Calculated properties

Formula & System & Method & d(Zr–O) of the new bond in the product [Å] \\
\hline
α-cristobalite SiO₂(101) slab with 4.9 single Si–OH groups per square nanometer of surface & reaction O-Zr(NMe2)2(OH)* + H2O → O-Zr(NMe2)(OH)2* + HNMe2 (co-reactant's ligand exchange; following O-H* + Zr(NMe2)4 → O-Zr(NMe2)3* + HNMe2 and then O-Zr(NMe2)3* + H2O → O-Zr(NMe2)2(OH)* + HNMe2; the grafted Zr is bonded to one O and one OH of the surface), A_cell = 1.63 nm² & r2SCAN+rVV10 & 2.00 \\